Relaxed structures from a DFT study of an O vacancy near the interface of SiO2 on the polar faces of 4H-SiC (model 3)

They can include metastable forms and reference structures, such as a clean host or a free molecule. Learned potentials proposed many of the starting structures, and made any amorphous part.

A periodic cell (C182H16O123Si238, charge -1, net moment 1 μB), relaxed in HSE06:
559
Lattice="10.6704 11.089 0 -11.524 11.089 0 -0.2774 0.1456 26.3739" pbc="T T T"
C 4.119 4.499 0.607
C 3.269 7.492 0.593
C 3.686 15.586 0.626
C 2.845 18.572 0.596
C -0.971 3.016 0.737
C -5.591 9.644 0.69
C 5.506 9.654 0.687
C -3.495 11.878 0.684
C 7.605 11.884 0.677
C -6.498 12.616 0.707
C 4.597 12.618 0.713
C -1.398 14.103 0.742
C -4.39 14.857 0.684
C 6.698 14.855 0.689
C 0.035 0.056 0.756
C 1.954 2.185 0.753
C 1.151 5.223 0.751
C -1.806 5.97 0.796
C -4.791 6.709 0.774
C 6.309 6.715 0.767
C 0.33 8.175 0.799
C -2.588 8.982 0.821
C 8.509 8.981 0.822
C -8.688 10.413 0.839
C 2.406 10.415 0.84
C -0.393 11.146 0.759
C 1.526 13.274 0.76
C 0.722 16.311 0.758
C -2.231 17.059 0.803
C -0.096 19.263 0.801
Si -7.813 13.843 1.241
Si 0.723 3.5 1.345
Si -2.255 4.245 1.328
Si 2.862 5.745 1.268
Si -6.09 7.94 1.313
Si 5.007 7.947 1.305
Si -6.913 10.885 1.289
Si 4.181 10.888 1.293
Si -1.756 12.355 1.288
Si 9.342 12.357 1.285
Si -4.79 13.119 1.317
Si 6.305 13.118 1.32
Si 3.281 13.842 1.253
Si -2.678 15.334 1.332
Si -5.679 16.074 1.308
Si 5.413 16.072 1.319
Si 2.432 16.831 1.28
Si -0.109 6.458 1.374
Si -3.073 7.206 1.355
Si 2.024 8.663 1.382
Si -0.872 9.448 1.416
Si -3.924 10.183 1.377
Si 7.174 10.187 1.372
Si 0.295 14.588 1.351
Si -0.536 17.547 1.379
Si -3.499 18.296 1.358
Si 1.6 19.749 1.38
Si -1.298 20.537 1.416
Si -9.901 11.636 1.628
Si 1.194 11.636 1.632
C 0.743 3.499 3.233
C -2.248 4.237 3.218
C 2.881 5.732 3.178
C -3.085 7.216 3.236
C -6.094 7.941 3.205
C 5.005 7.943 3.2
C -3.935 10.162 3.245
C 7.163 10.164 3.242
C -6.933 10.888 3.201
C 4.163 10.889 3.204
C -1.799 12.365 3.206
C 9.299 12.366 3.204
C -4.801 13.112 3.203
C 6.296 13.11 3.205
C 3.29 13.85 3.175
C -7.806 13.851 3.166
C 0.315 14.588 3.239
C -2.674 15.327 3.222
C -5.669 16.07 3.196
C 5.426 16.069 3.203
C 2.452 16.821 3.187
C -3.512 18.306 3.238
C -0.102 6.46 3.254
C 2.035 8.667 3.264
C -0.924 9.426 3.289
C -0.529 17.549 3.259
C 1.609 19.755 3.265
C -1.351 20.516 3.289
C -9.913 11.633 3.416
C 1.183 11.633 3.419
Si 2.455 4.003 3.829
Si -3.527 5.475 3.841
Si 4.579 6.217 3.832
Si -5.228 11.388 3.849
Si -3.089 13.599 3.842
Si 8.008 13.598 3.841
Si -6.092 14.346 3.821
Si 5.004 14.344 3.826
Si 2.026 15.091 3.837
Si -3.952 16.564 3.842
Si 4.151 17.304 3.839
Si 0.307 1.794 3.91
Si -0.537 4.736 3.863
Si 1.606 6.945 3.873
Si -1.376 7.697 3.883
Si -4.379 8.432 3.853
Si 6.718 8.434 3.851
Si -7.359 9.17 3.865
Si 3.738 9.169 3.865
Si -2.222 10.653 3.878
Si 8.875 10.653 3.877
Si 5.87 11.386 3.852
Si -8.183 12.138 3.888
Si 2.913 12.137 3.894
Si -0.121 12.882 3.914
Si -0.964 15.826 3.868
Si 1.179 18.034 3.878
Si -1.802 18.786 3.885
Si 0.337 20.975 3.949
Si 0.763 9.886 3.951
C 2.458 4 5.729
C -3.525 5.473 5.731
C 4.583 6.216 5.725
C -4.381 8.427 5.741
C 6.718 8.428 5.741
C -5.228 11.383 5.738
C 5.87 11.381 5.741
C -3.091 13.6 5.736
C 8.005 13.599 5.735
C -6.086 14.344 5.717
C 5.01 14.343 5.721
C 2.031 15.088 5.736
C -3.95 16.564 5.734
C 4.155 17.304 5.731
C 0.316 1.787 5.786
C -0.53 4.738 5.752
C 1.607 6.95 5.761
C -1.382 7.694 5.768
C -7.362 9.173 5.756
C 3.736 9.172 5.755
C 0.757 9.9 5.819
C -2.233 10.647 5.764
C 8.865 10.647 5.765
C -8.199 12.134 5.77
C 2.898 12.133 5.774
C -0.111 12.876 5.789
C -0.956 15.828 5.757
C 1.181 18.04 5.766
C -1.808 18.784 5.771
C 0.33 20.99 5.819
Si -4.804 13.11 6.35
Si -5.662 16.072 6.348
Si 0.754 3.514 6.384
Si -2.238 4.242 6.356
Si 2.884 5.72 6.373
Si -0.099 6.464 6.387
Si -3.094 7.197 6.365
Si -6.087 7.935 6.372
Si 5.01 7.936 6.371
Si 2.037 8.668 6.412
Si -0.958 9.414 6.415
Si -3.946 10.149 6.369
Si 7.152 10.147 6.372
Si -6.929 10.893 6.383
Si 4.167 10.892 6.386
Si -9.917 11.642 6.405
Si 1.18 11.64 6.41
Si -1.815 12.372 6.386
Si 9.282 12.372 6.384
Si 6.292 13.109 6.352
Si -7.786 13.862 6.368
Si 3.31 13.86 6.374
Si 0.327 14.601 6.39
Si -2.664 15.331 6.359
Si 5.434 16.07 6.35
Si 2.456 16.808 6.379
Si -0.526 17.553 6.392
Si -3.52 18.288 6.368
Si 1.611 19.758 6.412
Si -1.384 20.503 6.414
C -2.229 4.245 8.233
C -3.089 7.197 8.24
C -3.947 10.14 8.249
C -4.806 13.105 8.229
C 6.289 13.104 8.23
C -7.794 13.859 8.245
C 3.301 13.857 8.249
C -2.655 15.334 8.236
C -5.664 16.072 8.23
C 5.431 16.07 8.231
C -3.513 18.29 8.247
C 0.758 3.511 8.269
C 2.879 5.72 8.257
C -0.094 6.473 8.271
C -6.092 7.931 8.254
C 5.008 7.931 8.253
C 2.032 8.672 8.293
C -0.958 9.417 8.297
C 7.153 10.137 8.255
C -6.939 10.89 8.26
C 4.158 10.888 8.262
C -9.922 11.642 8.295
C 1.174 11.64 8.296
C -1.811 12.366 8.256
C 9.286 12.367 8.256
C 0.331 14.599 8.274
C 2.452 16.81 8.265
C -0.519 17.562 8.277
C 1.605 19.762 8.296
C -1.382 20.507 8.301
Si -4.371 14.839 8.831
Si 6.725 14.838 8.832
Si 2.038 2.282 8.916
Si -0.954 3.001 8.871
Si 4.149 4.487 8.883
Si 1.177 5.238 8.908
Si -1.801 5.977 8.875
Si -4.793 6.708 8.862
Si 6.305 6.71 8.863
Si 3.304 7.434 8.918
Si 0.326 8.194 8.945
Si -2.664 8.91 8.91
Si -5.656 9.655 8.88
Si 5.439 9.654 8.884
Si -8.643 10.401 8.915
Si 2.452 10.399 8.922
Si -0.538 11.144 8.935
Si 10.559 11.145 8.929
Si -3.516 11.867 8.862
Si 7.577 11.868 8.86
Si -6.523 12.623 8.868
Si 4.571 12.621 8.873
Si 1.609 13.366 8.927
Si -1.38 14.087 8.877
Si 3.721 15.572 8.888
Si 0.75 16.323 8.915
Si -2.227 17.065 8.879
Si 2.876 18.524 8.92
Si -0.1 19.282 8.945
Si -3.084 20.002 8.919
C -0.953 2.99 10.746
C -3.94 3.751 10.691
C -4.788 6.709 10.733
C -3.521 11.854 10.732
C 7.572 11.855 10.728
C -6.534 12.621 10.748
C -4.365 14.84 10.689
C -5.208 17.801 10.735
C -0.119 0.064 10.836
C 4.142 4.485 10.77
C 1.172 5.24 10.802
C -1.783 5.98 10.755
C 3.296 7.427 10.813
C -2.659 8.896 10.801
C -5.663 9.647 10.76
C 5.437 9.647 10.764
C -8.648 10.406 10.805
C 2.45 10.403 10.807
C -0.547 11.152 10.834
C 4.56 12.62 10.751
C -9.483 13.377 10.821
C 1.611 13.369 10.826
C -1.379 14.076 10.751
C 3.711 15.572 10.774
C 0.744 16.325 10.81
C -2.208 17.07 10.759
C 2.866 18.521 10.823
C -3.072 19.991 10.828
C 0.331 8.207 10.851
C -0.094 19.297 10.861
Si -2.221 4.247 11.302
Si -5.232 4.981 11.295
Si -4.803 13.106 11.273
Si 6.287 13.106 11.275
Si -2.646 15.331 11.301
Si -5.653 16.072 11.293
Si 0.734 3.519 11.404
Si -3.081 7.157 11.421
Si -6.079 7.915 11.38
Si 5.015 7.915 11.381
Si -3.946 10.13 11.373
Si 7.147 10.135 11.381
Si -6.93 10.89 11.384
Si 4.16 10.888 11.395
Si -9.923 11.65 11.432
Si -1.853 12.377 11.436
Si 9.233 12.381 11.422
Si 0.309 14.595 11.416
Si -3.505 18.244 11.429
Si 2.869 5.704 11.464
Si -0.09 6.483 11.454
Si -9.052 8.697 11.486
Si 2.044 8.699 11.498
Si -0.963 9.434 11.501
Si 1.17 11.632 11.464
Si -7.765 13.868 11.461
Si 3.323 13.86 11.473
Si 2.441 16.789 11.467
Si -0.516 17.564 11.46
Si -1.38 20.526 11.509
C -2.192 4.257 13.122
C -4.809 13.085 13.08
C 6.283 13.085 13.081
C -2.619 15.344 13.119
C -5.67 16.077 13.104
C 5.421 16.075 13.107
C 5.028 7.879 13.25
C -3.97 10.108 13.245
C 0.703 3.527 13.282
C -3.079 7.1 13.343
C -6.075 7.88 13.251
C 7.136 10.11 13.251
C -6.911 10.887 13.266
C 4.183 10.884 13.273
C -9.923 11.687 13.314
C 1.172 11.668 13.328
C 9.178 12.395 13.345
C 0.277 14.606 13.294
C -3.498 18.195 13.35
C 2.863 5.676 13.417
C -0.064 6.497 13.37
C -9.019 8.73 13.417
C 2.096 8.711 13.394
C -0.992 9.451 13.394
C -1.907 12.394 13.371
C -7.73 13.874 13.436
C 3.36 13.87 13.443
C 2.434 16.774 13.415
C -0.49 17.58 13.377
C -1.372 20.554 13.467
Si 0.231 1.807 13.831
Si -2.825 2.66 13.844
Si 4.629 6.141 13.844
Si -4.359 8.348 13.822
Si 6.736 8.35 13.827
Si -5.2 11.421 13.759
Si 5.885 11.421 13.763
Si -3.24 13.743 13.846
Si 4.2 17.226 13.848
Si -0.587 4.777 13.88
Si -3.569 5.267 13.858
Si -7.242 9.163 13.95
Si 3.842 9.158 13.949
Si -8.167 12.118 13.905
Si 2.908 12.105 13.942
Si -0.165 12.871 13.872
Si -5.874 14.392 13.869
Si 5.208 14.388 13.872
Si -1.013 15.849 13.88
Si -3.99 16.353 13.861
Si 2.388 3.922 14.021
Si 1.655 7.012 14.016
Si -1.39 7.706 13.979
Si -2.32 10.646 13.97
Si 8.771 10.664 13.985
Si 1.96 15.015 14.028
Si 1.225 18.092 14.023
Si -1.813 18.775 14.001
Si -10.294 10.001 14.055
Si 0.768 9.955 14.161
C -3.944 3.734 15.083
C -4.364 14.821 15.082
O 0.082 1.887 15.442
O -4.394 8.236 15.446
O -5.067 11.642 15.374
O 6.031 11.645 15.375
O -0.885 4.854 15.515
O 4.851 5.93 15.454
H -1.399 7.693 15.462
O 6.712 8.246 15.45
O -8.106 11.94 15.528
O -0.255 12.958 15.489
O -1.346 15.941 15.505
O 4.411 17.015 15.461
H -1.832 18.752 15.483
O -6.865 9.14 15.58
O 4.236 9.125 15.577
O -2.64 10.655 15.609
O 8.461 10.678 15.62
O 2.991 11.956 15.551
O 2.051 3.643 15.654
O 1.801 7.187 15.653
O -10.088 10.257 15.701
O 1.623 14.813 15.657
O 1.366 18.307 15.658
H -3.941 3.727 16.167
H -4.361 14.817 16.167
Si -3.978 11.083 16.429
Si 7.109 11.092 16.437
Si 1.012 2.667 16.5
Si -5.543 8.729 16.469
Si 5.553 8.736 16.471
Si 0.655 13.784 16.542
Si -9.134 11.272 16.579
Si 1.942 11.275 16.655
Si 4.717 6.04 17.049
Si -0.566 4.916 17.097
Si -1.015 15.997 17.083
Si 4.272 17.121 17.056
Si 1.887 6.776 17.209
Si 1.437 17.867 17.212
O -4.793 9.933 17.254
O 6.311 9.934 17.259
O -9.827 12.552 17.317
O 1.436 12.707 17.413
O 0.019 3.459 17.5
O 0.606 5.904 17.496
O 3.188 5.875 17.482
O -5.882 7.517 17.482
O 5.231 7.518 17.485
O -3.604 12.261 17.453
O 7.478 12.27 17.458
O -0.408 14.564 17.494
O 0.134 17.023 17.466
O 2.739 16.973 17.487
O -8.386 10.554 17.805
O -6.01 15.936 17.768
O 5.063 15.933 17.791
O 2.912 10.708 17.876
O -1.739 5.521 18.045
O -2.197 16.595 18.029
O 1.872 7.881 18.388
O 1.41 18.954 18.413
Si -3.909 12.743 18.939
Si 7.182 12.738 18.95
O -4.478 14.252 18.977
O 6.627 14.254 18.99
Si -5.781 15.187 19.175
Si 5.326 15.191 19.199
Si -1.43 6.325 19.448
O -0.527 7.685 19.425
Si -8.513 10.55 19.417
Si 2.658 10.588 19.447
Si -1.88 17.372 19.441
O -0.998 18.75 19.433
O -7.039 14.268 19.617
Si 0.975 8.266 19.691
O -4.982 11.769 19.677
O 6.114 11.771 19.704
O 4.081 14.284 19.689
Si 0.501 19.319 19.714
O -9.929 9.841 19.835
O 1.219 9.871 19.801
O -2.52 12.689 19.771
O 8.586 12.652 19.756
O -7.259 9.64 19.915
O -2.88 6.768 19.991
O 3.864 9.622 19.975
O -3.321 17.784 20.021
O -8.458 12.045 20.055
O 2.676 12.038 20.189
O -5.036 5.241 20.3
O -5.512 16.309 20.301
O -0.677 5.239 20.402
O -1.089 16.282 20.359
O -5.212 7.888 20.49
O 5.914 7.873 20.541
Si -7.667 13.283 20.748
Si -4.286 6.593 20.753
Si 3.47 13.29 20.824
Si -4.729 17.634 20.784
Si -6.31 8.951 21.025
O 1.431 7.672 21.146
Si 4.818 8.943 21.073
O 0.956 18.729 21.166
Si -5.235 11.701 21.285
Si 5.89 11.698 21.318
Si 8.673 12.742 21.359
Si -2.464 12.786 21.375
O -5.502 10.172 21.739
O -6.491 12.638 21.657
O 4.669 12.664 21.722
O -8.583 14.162 21.741
O -1.595 3.143 21.766
Si -0.724 4.488 21.826
O 5.629 10.169 21.777
O 2.555 14.162 21.822
O -2.09 14.282 21.804
Si -1.149 15.588 21.811
O -7.266 8.144 22.038
O 9.721 11.7 21.999
O -1.403 11.759 22.015
O -3.917 12.345 21.967
O 7.228 12.322 21.978
O 2.812 5.722 22.095
O 3.872 8.13 22.091
O 2.377 16.803 22.108
O -3.956 6.421 22.333
Si 2.506 7.303 22.296
Si 2.061 18.381 22.297
O 0.72 4.17 22.445
O 0.287 15.228 22.424
O -4.402 17.415 22.36
Si 2.32 4.275 22.618
Si 1.88 15.361 22.645
O -1.488 5.456 22.845
O -1.856 16.643 22.79
O 8.782 9.602 23.278
O -2.352 9.66 23.281
Si -2.86 6.005 23.431
Si 9.512 11.037 23.45
Si -3.259 17.053 23.428
Si -1.6 11.083 23.46
O 2.033 7.619 23.854
O 1.618 18.691 23.862
O -11.217 11.036 24.128
O -0.132 11.052 24.131
O 2.732 4.197 24.199
O 2.245 15.311 24.238
O -2.392 7.291 24.272
O -2.897 18.339 24.315
Si -3.017 8.742 24.433
Si -3.458 19.818 24.436
O -3.449 5 24.521
O 6.459 8.663 24.532
O -2.503 11.942 24.478
O 8.595 11.883 24.465
O -3.717 15.95 24.489
O -4.619 8.605 24.554
O 4.806 15.142 24.646
O -6.226 15.262 24.617
O -7.112 9.092 24.7
O 3.965 9.129 24.706
O -5.123 11.081 24.682
O 5.94 11.145 24.694
O -4.435 13.499 24.686
O 6.789 13.557 24.673
O 4.076 6.421 24.774
O 3.668 17.478 24.781
Si 3.924 4.838 25.114
Si -7.91 7.718 25.061
Si 3.171 7.748 25.056
Si 3.475 15.899 25.135
Si -5.694 9.657 25.213
Si 5.385 9.703 25.207
Si -3.939 12.077 25.208
Si 7.172 12.098 25.198
Si -4.761 14.964 25.206
Si 6.306 14.972 25.213
Si -10.701 11.486 25.579
Si 0.392 11.492 25.582
O 1.363 1.968 25.728
O 0.937 13.06 25.735
O -2.539 9.418 25.812
O 8.562 9.398 25.812
O -9.353 10.556 25.806
O 1.738 10.558 25.807
H -1.215 3.182 26.014
H 0.818 5.36 26.027
H 6.052 6.864 26.047
H -6.766 12.743 25.983
H 4.323 12.748 25.989
H -1.64 14.273 26.019
H 0.393 16.448 26.035
H -2.053 6.135 26.081
H -5.049 6.852 26.055
H 0.051 8.333 26.077
H -2.478 17.222 26.088
H -0.376 19.419 26.079
